We ran DFT-r2SCAN on substitutional Mg on the Al sublattice at the (211) twin boundary in θ-CuAl2 (solute swapped for an Al atom 1.1 Å from the plane of the boundary, one per 0.74 nm² of boundary area) (remark: not checked against measurements) and found that its solute segregation energy, referenced to a substitutional site in bulk CuAl2 (negative values favour segregation) is -0.30 eV.

We ran HSE06-D3(BJ)//r2SCAN+rVV10 with a CCSD(T) cluster correction on the etch step (*O)3Si(OSi(CH3)3) + HF(g) + NH3(g) → (*O)2SiF(OSi(CH3)3) + *OH + NH3(g) (HF breaking the Si-O back bond, with NH3 as the proton's relay) on amorphous SiO2 with 2.1 OSiMe3 and 2.1 OH per nm² (at the Si that starts bonded to O at 1.59, O at 1.61, O at 1.65 and O at 1.65 Å, whose 1.61 Å bond breaks, 1.45 nm² cell) (remark: r2SCAN+rVV10 missed its lab check on barriers; a better way to the gas may need less; one patch of a glass that a learned potential made; one site of one small amorphous model) and found that its overall reaction barrier, taken as the greatest climb from any state to a later one on the energy profile including desorption is 1.17 eV.

When a C dopant on an O site (C(O)) in ordered Hf0.5Zr0.5O2 [Pc] (at an O site coordinated by 2 Hf and 2 Zr (mean distance 2.19 Å), magnetic moment 0 μB in charge state +4 and 1 μB in charge state +3, metastable configuration in charge state +4) is calculated with DFT-r2SCAN (remark: it has rearranged away from the named sites; the host also self-traps holes; such barriers missed their lab check, and real ones can be far lower), the Eb,p (classical, CC diagram, q = +3 before capture) is 0.02 eV and the Marcus hole-capture barrier, q = +3 is 0.02 eV.

When AlH(CH3) adsorbed on Al-terminated RuAl(100) precovered with 1.9 chd per nm² (1.61 nm² cell, chd: 1,3-cyclohexadiene) is calculated with rev-vdW-DF2 (remark: this method missed its lab check on clean surfaces), the formation energy relative to Al(s) and CH4(g) is 0.08 eV.

When cyclo[CH2CH2CH2CHCH] on ZrAl3(110) (D0₂₃ phase), Al-terminated is calculated with RPBE//rev-vdW-DF2 (remark: the same calculation in rev-vdW-DF2 missed its lab check), the ΔE_ads (negative for stable adsorption) is -0.20 eV and the formation energy ΔEf with respect to gaseous CH4 and H2 is 5.17 eV.

When Be on Al's site next to a vacancy of N in wurtzite AlN [P63mc] (charge +1, spin 1/2, about Cs symmetry, nucleus: N with 4 Al at 1.84 to 1.91 Å, 1.84 Å from the atom with the most spin, mean of 2 alike) is calculated with DD-PBE0 on HSE06 geometries, the isotropic hyperfine parameter A_iso of ¹⁴N is 6.28 MHz, the nitrogen-14 anisotropic hyperfine parameter (A∥ − a)/2 is 1.57 MHz, the quadrupolar coupling constant CQ for nitrogen-14 is 0.34 MHz and the site spin magnetisation (Voronoi-cell integration) is 0.031 electrons.

We ran DFT-r2SCAN on an O atom (bonded to 1 In and 2 Zn; to 1 In and 3 Zn without the defect; 3.37 Å from the defect) at an O vacancy (charge +2; the missing O was bonded to 3 In and 1 Zn; nearest metals In at 2.3 Å, In at 2.4 Å, In at 2.7 Å, Zn at 2.8 Å and Zn at 3.2 Å) in amorphous In-Zn oxide (In:Zn = 1:5) (remark: such values missed their lab check; a learned potential made the glass) and found that its electric quadrupole coupling constant C_Q of the O-17 nucleus is 3.02 MHz and its electric-field-gradient (EFG) asymmetry η is 0.50.

We ran rev-vdW-DF2 on r2SCAN+rVV10 geometries on the reaction Al-N + NH3 → Al-NH2 + H-N of one molecule with one Al-N bond in vitreous Al3O3N (scission of one typical 1.92 Å bond, first shell of attacked Al: 2 O + 2 N, of departing N: 4 Al, Al–N–Al angles involving this bond 100°, 101° and 113°) (remark: barely checked against measurements; a learned potential made the glass; other bonds change too; probably about 0.2 eV too low, to judge by coupled cluster on molecules; the search is unsure in glasses with a metal; includes a lasting rearrangement of the glass) and found that its saddle-point energy (isolated molecule + pristine glass taken as zero) is 3.77 eV.

We ran PBEsol on r2SCAN geometries on Ta diffusing by the vacancy mechanism in Nb4N3 [I4/mmm] (occupying the Nb lattice site, associated with a missing Nb atom) (remark: not checked against measurements) and found that its impurity–vacancy binding energy (positive if attractive) is 0.08 eV.

We ran PBE0-D3(BJ)/SMD//B3LYP-D4 on the breaking of the Ga-N bond in a cluster model of GaN, GaF2(H2O)-NHGa(OH)2(H2O), on reaction with H3PO4 in the aqueous phase (plus 3 explicit H2O, etchant conc. 1 M, route beginning with attachment of the incoming group to the metal) (remark: this method missed its lab check; the change with temperature is unreliable; the metal has fewer neighbors than in many solids, so may react far more easily than its film; the metal may hold too few waters; ωB97M-V's barriers on metals are below measured ones; forms with a further bridge, which can be much lower, were left out) and found that its per-bond log10 TST rate (rate in s⁻¹) for 1 M etchant at T = 80 °C is 3.6 and its per-bond log10 TST rate (rate in s⁻¹) for 1 M etchant at T = 160 °C is 5.3.

When HfS2 (P-3m1) with 2.08% Br substitution for S (6.2×10²⁰ cm⁻³) (periodically doped bulk layered solid, neutral dopants, cell held at the pristine r2SCAN+rVV10 size and shape, no spin-orbit interaction) is calculated with r2SCAN on r2SCAN+rVV10 geometries (remark: not checked against measurements), the Fermi energy measured from the bottom of the conduction band in the dopant-free host with as many added electrons and a uniform neutralizing background is 0.112 eV.

We ran DFT-HSE06 on N on C's site next to a vacancy of Si in 3C-SiC [F-43m] (3C polytype, charge -1, spin 1, about C3v symmetry) and found that its total net spin on carbon atoms is 1.92 electrons, its total net spin on nitrogen atoms is 0.00 electrons and its total net spin on silicon atoms is 0.08 electrons.

When Pd substituted for one Si atom in the top plane of the Si-terminated MnP-type RhSi(011) surface (indices refer to a cell with b < a < c) is calculated with rev-vdW-DF2 (remark: this method missed its lab check on pure metals), the substitution energy of Pd for Si relative to bulk Pd and bulk Si is 1.84 eV and the E_segr from a like site at 4.2 Å depth to this site (negative if exothermic) is -1.17 eV.

When the reaction S-S + H2O → S-OH + H-S of one molecule with one S-S bond in vitreous GeS2 (representative 2.02 Å S–S bond, attacked S with 1 S + 1 Ge neighbours, leaving S with 1 S + 1 Ge at 105° to the bond) is calculated with rev-vdW-DF2 on r2SCAN+rVV10 geometries (remark: barely checked against measurements; a learned potential made the glass; probably about 0.2 eV too low, to judge by coupled cluster on molecules; the highest of 2 saddles), the saddle-point energy (isolated molecule + pristine glass taken as zero) is 2.11 eV and the barrier to reaction from the molecule's energetically most favourable state beside the bond is 2.48 eV.

When the intermediate in the aqueous cleavage of the Si-Si bond of SiH(SiH3)2-SiH3 (a cluster model of silicon) by water (6 further explicit waters, in pure water, associative path; at this point: adduct) is calculated with B3LYP-D4/C-PCM, the Si(central)–Si(leaving) bond length is 2.342 angstrom, the length of the new Si-O bond is 1.900 angstrom and the ∠(new ligand–central atom–leaving group) is 96 degrees.

When a Ga atom (bonded to 4 O; 3.57 Å from the defect) at an O vacancy (charge 0; the missing O was bonded to 2 In and 2 Ga; nearest metals Ga at 1.0 Å, Ga at 2.2 Å, In at 2.2 Å, In at 2.8 Å and Ga at 3.2 Å) in amorphous In-Ga oxide (In:Ga = 1:5) is calculated with HSE06 on r2SCAN geometries (remark: such values missed their lab check; a learned potential made the glass), the NQCC C_Q for Ga-71 is 21.6 MHz.

When the Ti-O pair (Ti(Hf)–O(i)) in monoclinic hafnium oxide (charge -1, spin 1/2, about C1 symmetry, nucleus: O with 3 Hf at 2.05 to 2.10 Å, 4.43 Å from the atom with the most spin) is calculated with DD-PBE0 on HSE06 geometries (remark: this charge is never the stable one), the isotropic ¹⁷O HFCC is -5.13 MHz, the axial component of the ¹⁷O hyperfine tensor, (A∥ − A_iso)/2 is -3.17 MHz and the site spin magnetisation (Voronoi-cell integration) is 0.018 electrons.

We ran r2SCAN ΔSCF on r2SCAN+rVV10 geometries on a surface O atom (bonded to Mo of the adsorbate; 4.5 Å above the adsorbate-free surface's top heavy atom) beside reacted MoF6 (split into F5MoO (with O from the slab, on Zn) and F (on Zn)) on bare wurtzite ZnO(10-10) (coverage 0.75 per nm²) (remark: its lab check passed, but had no case like this; other products may be lower) and found that its O 1s XPS shift due to initial-state effects, measured from the substrate's own peak is 1.34 eV.

When V_O + F near the interface of amorphous Al2O3 on beta-Ga2O3(-201) (β-Ga2O3, 3.3 Å from interface 1) is calculated with HISS (remark: one site in one model; not checked against measurements), the E_bind of F (isolated-atom reference, positive = stable against loss of the atom), same charge +1 with and without the atom is 6.52 eV, the binding energy (positive if bound) relative to a free F atom (Fermi level at the VBM of β-Ga2O3) is 2.61 eV, the binding energy (positive if bound) relative to a free F atom (Fermi level at mid-gap of β-Ga2O3) is 5.28 eV and the binding energy (positive if bound) relative to a free F atom (Fermi level at the CBM of β-Ga2O3) is 4.77 eV.

When TiCl4 adsorbed on Al-terminated Al3Ti(110) precovered with 17.1 Al per nm² (1.4 nm² cell) is calculated with r2SCAN+rVV10//rev-vdW-DF2 (remark: the same calculation in rev-vdW-DF2 missed its lab check on clean surfaces; includes a transfer of charge that depends on the cell, and is probably overstated), the ΔE_ads (negative for stable adsorption) is -0.50 eV.

When an isolated Mo adatom at a close-packed step edge of V(110) is calculated with transition-state theory on r2SCAN+rVV10 with PBEsol's prefactor (remark: this method missed its lab check on barriers; the adatom is metastable, as it's lower once it enters or rearranges the surface; the program warned about an electronic state), the hopping rate per path along the step edge, at its foot, at 25 °C is 1.4e+08 s⁻¹, the hopping rate per path along the step edge, at its foot, at 100 °C is 9.6e+08 s⁻¹, the hopping rate per path along the step edge, at its foot, at 250 °C is 8.7e+09 s⁻¹ and the hopping rate per path along the step edge, at its foot, at 400 °C is 3e+10 s⁻¹.

When the Sn-F pair (Sn(Ga)–F(i)) in gallium nitride (charge +1, C1 symmetry, atom: the defect's F, with 2 Ga, 1 N and 1 Sn as neighbours) is calculated with DFT-r2SCAN, the ωE (stiffest axis, all other atoms clamped) is 501 1/cm, the second-highest vibrational wavenumber from the single-atom partial Hessian (all other atoms frozen) is 378 1/cm and the Einstein-oscillator wavenumber ν̃_E for one atom vibrating along its axis of smallest force constant in an otherwise rigid lattice is 315 1/cm.

We ran r2SCAN+rVV10 on a hexagonal wurtzite AlN(0001) slab between the Ti-terminated (111) surfaces of two TiN electrodes shorted together (8 cation planes thick, rock-salt TiN strained to fit the film, abrupt single-domain model, with 2/3 N added for each outermost cation at its top interface, polarized toward the top interface, planes counted from the interface that the polarization points away from) (remark: not checked against measurements) and found that its out-of-plane polar shift between the cation and anion sublattices at cation layer 7 is 0.60 angstrom and its out-of-plane polar shift between the cation and anion sublattices at cation layer 8 is 0.61 angstrom.

When the second intermediate in the aqueous cleavage of the Si-Si bond of SiHF2-SiH3 (a cluster model of silicon) by water (helped by NH3) (3 further explicit waters, etchant at 1 mol/L, associative path; at this point: with the bond broken and a new group on the center) is calculated with B3LYP-D4/C-PCM, the Si(central)–Si(leaving) bond length is 3.929 angstrom, the length of the new Si-O bond is 1.605 angstrom and the ∠(new ligand–central atom–leaving group) is 90 degrees.

We ran DFT-HSE06 on a Cd dopant on a Ga site (Cd(Ga)) in β-gallium oxide (charge 0, spin 1/2, on the Ga site with 6 O at a mean 2.00 Å, about C1 symmetry, nucleus: O with 3 Ga at 1.86 to 2.07 Å and 1 Cd at 2.21 Å, 4.35 Å from the atom with the most spin) and found that its isotropic ¹⁷O HFCC is -24.3 MHz, its axial component of the ¹⁷O hyperfine tensor, (A∥ − A_iso)/2 is -18.9 MHz, its ¹⁷O quadrupole coupling constant is -2.27 MHz, its EFG asymmetry (Vxx − Vyy)/Vzz is 0.23, its site spin magnetisation (Voronoi-cell integration) is 0.111 electrons and its local s-channel spin population (PAW-sphere projection) is 0.004 electrons.

When an O atom (neighbours In at 2.04 Å (which has 5 O), In at 2.15 Å (4 O), In at 2.18 Å (5 O); 3.32 Å from the defect) at an O vacancy holding one H (charge -1; as H on metal; the missing O was bonded to 3 In and 1 Zn; nearest metals In at 1.9 Å, In at 2.1 Å, In at 2.6 Å, Zn at 2.7 Å and In at 2.9 Å) in non-crystalline In-Zn oxide of metal composition In:Zn = 2:1 is calculated with LAK ΔSCF on r2SCAN geometries (remark: not checked against measurements; a learned potential made the glass; it may ionize in a larger cell; metals trap two of the electrons, and in HSE06 such forms are almost never as stable as charge +1; without the cell's charged background, about 0.2 eV higher per unit of positive charge), the O 1s chemical shift in binding energy, referenced to the average of all O sites in the defect-free film is -0.55 eV.

When the reactant complex of the gas-phase protolysis MoOCl3 + HCOOH → MoO(HCOO)Cl2 + HCl (doublet) is calculated with ωB97M-V//ωB97X-D3(BJ) (remark: not checked against measurements), the enthalpy minus the summed enthalpies of the isolated reactants, all at 298 K is -91.2 kJ mol⁻¹.

We ran ωB97M-V//r2SCAN+rVV10 on GaMe3 adsorbed on fluorinated monoclinic ZrO2(001), with 7.5 bridging F per nm² (molecularly adsorbed at 0.93 per nm²) (remark: not checked against measurements) and found that its binding energy to the surface (negative if bound) is -1.06 eV.

We ran LAK on r2SCAN geometries on an O atom (bonded to 4 In; 3.17 Å from the defect) at interstitial H (charge -1; as H on metal; nearest metals In at 1.8 Å, In at 2.2 Å, Ga at 3.0 Å, Zn at 3.6 Å and In at 3.7 Å) in amorphous oxide with a metal composition of In:Ga:Zn = 3:2:1 (remark: such values missed their lab check; a learned potential made the glass; usually not the lowest form at this charge; includes a lasting rearrangement of the glass) and found that its electric quadrupole coupling constant C_Q of the O-17 nucleus is -2.70 MHz.

We ran rev-vdW-DF2 on solid Ni(S2CNEt2)2 (crystalline molecular solid, P21/c symmetry, primitive-cell Z = 2) (remark: this method missed its lab check on differences between like compounds; melting and decomposition are ignored; this method overstates metal-organics' vapor pressures, on average over tenfold; this functional's sublimation energies depend on the pseudopotentials) and found that its base-10 logarithm of the vapor pressure in Pa at 225 °C is 0.8.

When a Pd dopant on a Ti site (Pd(Ti)) in rutile titanium dioxide [P4_2/mnm] (charge +1, spin 1/2, about C1 symmetry, nucleus: O with 3 Ti at 1.92 to 2.05 Å, 2.76 Å from the atom with the most spin, mean of 2 alike) is calculated with r2SCAN on HSE06 geometries (remark: a lower, rearranged state exists; in a test radical the isotropic part was over 25% off the all-electron value), the isotropic ¹⁷O HFCC is -4.04 MHz and the axial component of the ¹⁷O hyperfine tensor, (A∥ − A_iso)/2 is -4.72 MHz.

When supported W_3 cluster on bare β-phase Si3N4(0001) (lowest-energy structure found, unreacted with the surface) is calculated with DFT-PBEsol (remark: the same calculation in r2SCAN+rVV10 missed its lab check; the intact adatom is only metastable; the surface is metastable, as it has a lower form), the energy per atom to break the cluster up completely into isolated adatoms on the surface is 0.19 eV.